First-principles data

C2H5* → CH3* + CH2* on the Si-terminated C49-TiSi2(021) surface (a < c < b) by harmonic transition-state theory on optB88-vdW//rev-vdW-DF2 (remark: the same calculation in rev-vdW-DF2 missed its lab check on barriers) -> log10 of the forward rate constant in s⁻¹ (200 °C) -8.0, log10 of the forward rate constant in s⁻¹ (300 °C) -4.2, log10 of the forward rate constant in s⁻¹ (400 °C) -1.5, log10 of the backward rate constant in s⁻¹ (300 °C, per site at unit coverages) -5.4